Relaxed structures from a DFT study of the reaction C7H15F3NSi* → CH2* + C6H13F3NSi* at a full inhibitor layer of (dimethylamino)dimethyl(3,3,3-trifluoropropyl)silane (bound by SiMe2(C2H4CF3)(NMe2) → SiC7H15NF3* + ½ H2; 2.0 per nm²) on bare Mo(110)

They can include metastable forms and reference structures, such as a clean host or a free molecule. Learned potentials proposed many of the starting structures, and made any amorphous part.

A slab (C21F9H45Mo88N3Si3), relaxed in r2SCAN+rVV10 with the first 44 atoms held:
169
Lattice="12.9631 0 0 -6.1003 11.8623 0 0 0 30" pbc="T T F"
Mo 6.482 0 6
Mo 9.15 0.539 6
Mo 11.819 1.078 6
Mo 1.525 1.618 6
Mo 4.194 2.157 6
Mo 6.863 2.696 6
Mo 9.532 3.235 6
Mo -0.762 3.774 6
Mo 1.906 4.314 6
Mo 4.575 4.853 6
Mo 7.244 5.392 6
Mo -3.05 5.931 6
Mo -0.381 6.47 6
Mo 2.288 7.01 6
Mo 4.957 7.549 6
Mo 7.625 8.088 6
Mo -2.669 8.627 6
Mo 0 9.166 6
Mo 2.669 9.706 6
Mo 5.338 10.245 6
Mo -4.957 10.784 6
Mo -2.288 11.323 6
Mo 0 0 8.223
Mo 2.669 0.539 8.223
Mo 5.338 1.078 8.223
Mo 8.007 1.618 8.223
Mo 10.676 2.157 8.223
Mo 0.381 2.696 8.223
Mo 3.05 3.235 8.223
Mo 5.719 3.774 8.223
Mo 8.388 4.314 8.223
Mo -1.906 4.853 8.223
Mo 0.763 5.392 8.223
Mo 3.431 5.931 8.223
Mo 6.1 6.47 8.223
Mo 8.769 7.01 8.223
Mo -1.525 7.549 8.223
Mo 1.144 8.088 8.223
Mo 3.813 8.627 8.223
Mo 6.482 9.166 8.223
Mo -3.813 9.706 8.223
Mo -1.144 10.245 8.223
Mo 1.525 10.784 8.223
Mo 4.194 11.323 8.223
Mo 1.545 1.601 10.441
Mo 4.191 2.153 10.447
Mo 6.859 2.692 10.449
Mo 4.584 4.846 10.443
Mo -3.056 5.949 10.439
Mo 9.139 0.53 10.466
Mo 11.825 1.09 10.465
Mo 9.542 3.245 10.465
Mo -0.742 3.783 10.462
Mo 1.906 4.306 10.465
Mo 7.269 5.393 10.455
Mo -0.391 6.474 10.461
Mo 2.266 6.997 10.469
Mo 4.958 7.554 10.46
Mo 7.615 8.087 10.462
Mo -2.673 8.615 10.465
Mo 0.021 9.169 10.464
Mo 2.672 9.703 10.464
Mo 5.332 10.253 10.459
Mo -4.97 10.78 10.454
Mo -2.28 11.32 10.461
Mo 0.374 11.854 10.471
Mo 2.642 0.522 12.587
Mo 5.35 1.069 12.649
Mo 7.999 1.63 12.568
Mo 10.672 2.117 12.635
Mo 0.359 2.731 12.61
Mo 3.044 3.222 12.577
Mo 5.681 3.762 12.565
Mo 8.364 4.302 12.577
Mo -1.839 4.854 12.558
Mo 3.406 5.904 12.572
Mo 6.031 6.479 12.581
Mo -1.527 7.561 12.602
Mo 1.13 8.088 12.57
Mo 3.817 8.615 12.591
Mo -3.883 9.666 12.583
Mo -1.201 10.257 12.604
Mo 4.212 11.343 12.593
Mo 6.852 11.841 12.592
Mo 8.785 7.02 12.701
Mo 6.493 9.145 12.672
Mo 1.541 10.842 12.736
Mo 0.845 5.421 12.779
C -1.152 3.311 14.297
H -1.77 4.279 14.466
H 5.578 6.849 14.539
C 5.861 7.964 14.499
C -1.385 11.773 14.491
H -1.511 10.638 14.596
H 11.118 2.536 14.733
H 3.763 0.249 14.949
H 8.926 4.714 14.927
H 4.958 8.383 14.985
H 7.204 5.142 15.118
N 8.548 6.793 15.092
H 2.868 4.096 15.199
N 1.019 5.165 15.199
H 3.015 5.863 15.234
N 1.435 11.014 15.192
H 7.216 2.318 15.298
H 2.158 9.046 15.291
H 8.963 0.72 15.376
C 8.217 5.393 15.44
H -2.395 6.347 15.371
H 0.394 9.183 15.372
H -4.286 9.991 15.39
H 3.533 10.95 15.414
H 1.904 2.019 15.45
H -0.448 6.662 15.548
H 1.223 7.211 15.518
H -2.757 8.074 15.452
C 2.433 5.008 15.611
Si 6.093 0.126 15.734
Si 0.06 3.695 15.662
C -3.115 7.083 15.736
Si 7.27 7.926 15.718
C 1.331 9.633 15.706
C 2.691 11.571 15.747
H 5.4 3.649 15.755
C 0.565 6.412 15.852
H 6.918 11.367 15.946
C 6.639 1.882 16.122
C 1.174 2.315 16.206
C -4.882 9.546 16.195
H 0.537 1.449 16.386
H 4.472 2.296 16.356
C 5.442 2.797 16.444
H 8.312 5.208 16.516
H 10.153 3.072 16.634
H 2.529 4.989 16.705
C 7.023 10.555 16.67
H -3.18 7.004 16.832
H 1.386 9.602 16.802
H 6.025 10.119 16.785
H 2.675 11.574 16.847
H 0.625 6.341 16.946
H 7.31 1.831 16.986
H -4.193 9.322 17.016
H 1.679 2.553 17.147
H -1.461 5.113 17.063
C -0.988 4.135 17.183
H 6.004 6.346 17.185
C 6.632 7.225 17.338
H -1.005 10.279 17.269
C 10.887 3.093 17.446
C -0.612 11.294 17.371
H 11.296 2.085 17.545
H 4.669 0.056 17.737
C 5.505 3.346 17.84
H 6.019 7.974 17.846
H 7.43 6.947 18.032
C -5.594 11.133 18.013
F -4.372 11.702 18.038
F 6.639 4.037 18.072
H -0.333 4.21 18.058
F 4.476 4.192 18.087
H 0.157 11.29 18.148
F 12.582 0.223 18.393
C 10.108 3.363 18.705
F 9.51 4.577 18.68
F 5.443 2.378 18.775
F 9.129 2.449 18.88
F 7.36 10.192 18.979
F 10.88 3.332 19.805

A slab (C21F9H45Mo88N3Si3), relaxed in r2SCAN+rVV10 with the first 44 atoms held:
169
Lattice="12.9631 0 0 -6.1003 11.8623 0 0 0 30" pbc="T T F"
Mo 6.482 0 6
Mo 9.15 0.539 6
Mo 11.819 1.078 6
Mo 1.525 1.618 6
Mo 4.194 2.157 6
Mo 6.863 2.696 6
Mo 9.532 3.235 6
Mo -0.762 3.774 6
Mo 1.906 4.314 6
Mo 4.575 4.853 6
Mo 7.244 5.392 6
Mo -3.05 5.931 6
Mo -0.381 6.47 6
Mo 2.288 7.01 6
Mo 4.957 7.549 6
Mo 7.625 8.088 6
Mo -2.669 8.627 6
Mo 0 9.166 6
Mo 2.669 9.706 6
Mo 5.338 10.245 6
Mo -4.957 10.784 6
Mo -2.288 11.323 6
Mo 0 0 8.223
Mo 2.669 0.539 8.223
Mo 5.338 1.078 8.223
Mo 8.007 1.618 8.223
Mo 10.676 2.157 8.223
Mo 0.381 2.696 8.223
Mo 3.05 3.235 8.223
Mo 5.719 3.774 8.223
Mo 8.388 4.314 8.223
Mo -1.906 4.853 8.223
Mo 0.763 5.392 8.223
Mo 3.431 5.931 8.223
Mo 6.1 6.47 8.223
Mo 8.769 7.01 8.223
Mo -1.525 7.549 8.223
Mo 1.144 8.088 8.223
Mo 3.813 8.627 8.223
Mo 6.482 9.166 8.223
Mo -3.813 9.706 8.223
Mo -1.144 10.245 8.223
Mo 1.525 10.784 8.223
Mo 4.194 11.323 8.223
Mo 1.546 1.603 10.444
Mo 4.191 2.158 10.447
Mo 4.584 4.844 10.444
Mo -3.056 5.952 10.438
Mo -4.97 10.779 10.45
Mo 9.137 0.53 10.461
Mo 11.824 1.089 10.463
Mo 6.854 2.688 10.455
Mo 9.539 3.246 10.463
Mo -0.744 3.784 10.462
Mo 1.905 4.307 10.467
Mo 7.268 5.392 10.457
Mo -0.39 6.475 10.464
Mo 2.265 6.996 10.469
Mo 4.957 7.553 10.46
Mo 7.615 8.087 10.463
Mo -2.671 8.619 10.465
Mo 0.019 9.17 10.47
Mo 2.671 9.702 10.463
Mo 5.332 10.253 10.457
Mo -2.277 11.323 10.465
Mo 0.372 11.855 10.473
Mo 2.624 0.535 12.565
Mo 7.999 1.627 12.57
Mo 10.659 2.12 12.627
Mo 0.346 2.733 12.607
Mo 3.046 3.22 12.583
Mo 5.684 3.758 12.569
Mo 8.364 4.307 12.573
Mo -1.844 4.859 12.556
Mo 3.407 5.895 12.57
Mo 6.034 6.476 12.585
Mo -1.522 7.56 12.605
Mo 1.133 8.077 12.577
Mo 3.829 8.601 12.584
Mo -3.872 9.682 12.578
Mo -1.2 10.264 12.618
Mo 4.217 11.341 12.589
Mo 6.845 11.843 12.592
Mo 5.357 1.046 12.676
Mo 8.781 7.03 12.698
Mo 6.502 9.149 12.666
Mo 1.565 10.828 12.718
Mo 0.854 5.412 12.791
C -1.199 3.311 14.284
H -1.789 4.294 14.462
H 5.61 6.86 14.542
C 5.863 7.981 14.491
H -1.403 10.589 14.649
C -1.232 11.715 14.57
H 11.048 2.547 14.709
H 3.939 0.223 15.034
H 8.956 4.788 14.957
H 4.952 8.386 14.976
N 8.554 6.863 15.11
H 2.835 3.92 15.195
N 1.029 5.06 15.227
H 7.233 5.192 15.167
H 2.256 8.925 15.162
N 1.584 10.917 15.151
H 7.384 2.254 15.324
H 3.053 5.674 15.299
H -2.364 6.479 15.309
H 0.5 9.107 15.317
H 3.689 10.815 15.309
H 9.134 0.595 15.351
H -4.323 10.071 15.449
H 1.835 1.917 15.467
C 8.246 5.46 15.475
H -2.787 8.185 15.473
C 2.433 4.833 15.639
H -0.381 6.603 15.606
H 1.31 7.09 15.597
C 1.462 9.524 15.626
H 5.48 3.479 15.725
Si 0.014 3.618 15.659
C -3.102 7.171 15.726
Si 7.257 7.986 15.728
C 2.863 11.434 15.687
Si 6.28 0.037 15.765
C 0.621 6.308 15.908
C 6.816 1.798 16.143
H 0.394 1.281 16.219
C 1.041 2.162 16.174
C 7.978 9.659 16.219
H 7.108 10.33 16.225
H 4.641 2.123 16.441
C 5.588 2.674 16.461
H 8.357 5.29 16.551
H 10.163 2.928 16.731
H 2.52 4.763 16.732
H 1.558 9.454 16.717
H -3.131 7.037 16.818
H 2.879 11.394 16.787
H 7.482 1.758 17.012
H -1.522 5.044 17.023
H 0.672 6.211 17
H 5.948 6.384 17.122
H 1.471 2.312 17.168
C -1.012 4.09 17.183
C 6.584 7.249 17.322
F -3.392 11.846 17.289
H -0.751 10.217 17.384
C -0.281 11.202 17.448
C 10.909 3.027 17.527
H -3.316 9.221 17.557
C -4.305 9.68 17.591
H 11.36 2.042 17.68
C 5.662 3.304 17.821
H 5.96 7.998 17.82
H 5.11 0.008 17.938
F 6.775 4.047 17.989
F 4.609 4.127 18.043
H -0.342 4.234 18.038
H 7.346 6.929 18.038
C -4.104 11.066 18.133
H 0.587 11.123 18.109
H 8.08 9.146 18.347
F -5.277 11.7 18.358
F 9.532 4.552 18.711
F 5.656 2.39 18.811
C 10.144 3.347 18.783
F 9.182 2.432 19.022
F -3.439 11.052 19.304
F 10.937 3.379 19.87
